Computed values

Calculations on CdHg4Te5 in I-4m2 with PET-OMat-S+D3(BJ) (machine-learned potential) yield an E_f of -0.14 eV atom⁻¹.